Computed values

According to at 1064 nm, r2SCAN carried to HSE06's gap by Miller's rule, LiAlSe2 [Pna21] has a d_max at 1064 nm for E(2ω) ∥ E(ω) of 5.70 pm/V, a powder d_eff (λ = 1064 nm) of 3.53 pm/V, a phase-matched second-harmonic figure of merit d_eff²/n³ at a fundamental wavelength of 1064 nm of 0.00 pm²/V² and an effective NLO coefficient at 1064 nm for optimised phase-matching angles of 0.00 pm/V.

According to r2SCAN+rVV10, Cs2KZnH5 [I4/mcm] has a ρ of 3.28 g cm⁻³, an E_hull (compound itself excluded from the hull) of 41 meV atom⁻¹ and an atomization energy per atom of 2.07 eV/atom.

According to a calculation of effective masses (r2SCAN on HSE06's structure, without spin-orbit coupling), As3BrHg2 [C2/c, no. 15] has an average hole effective mass of 0.81 m_0, an electron density-of-states effective mass of 0.79 m_0, a minimum directional electron effective mass of 0.27 m_0, an effective electron mass mn* in the direction of largest mass of 0.46 m_0, an energy of the next band above the CBM at the same k-point, relative to the CBM of 1.27 eV and a hole DOS mass of 1.80 m_0.

According to DFT-PBEsol, HfZrSi2 [Amm2] has an electron-phonon resistivity at 300 K of 12.2 μΩ cm.

At the DFT-r2SCAN level, As8O13 [R3m, no. 160] shows a calculated E_gap of 4.41 eV.

At the r2SCAN+U level, LiO2V [I41/amd, no. 141] shows an atomic volume of 8.8 Å3/atom.

According to DFT-r2SCAN, HNSc2 [R-3m, no. 166] (remark: the magnetic order is undecided) has a largest atom-resolved magnetic moment of 0.08 μ_B, a μ0M of 0.12 T, an absolute DOS spin polarization at EF of 37 % and an energy by which FM order is favored over the best competing order of 3 meV per magnetic atom.

At the DFT-HSE06 level, Bi2K4Zn [R-3m, no. 166] shows a calculated smallest direct band-gap energy Eg,dir of 1.03 eV.

According to DFT-r2SCAN, BBaHO3 [P21/c, no. 14] (gap: HSE06, wavelength: 589, thickness: 500) has a calculated Kane energy at the minimum direct band gap of 0.00 eV.

According to r2SCAN with independent particles and HSE06's gap, at long wavelengths, Ge2ICl3 [Pm] (gap: HSE06, wavelength: 589, thickness: 500) has a n(0) (IPA) of 2.08 and a Δn(ω→0) in the IPA of 0.552.

According to r2SCAN+rVV10, from the optical spectrum, BaGe3 [P63/mmc] has a Drude plasma frequency of 5.71 eV.

At the r2SCAN+rVV10 level, RbAuCrO4 [Cmcm] shows a formation energy per atom of -1.51 eV/atom.